sodium copper manganese telluride (Na₂Cu₂MnTe₄) (C2/m) by r2SCAN meta-GGA => cell volume per atom 25 Å³/atom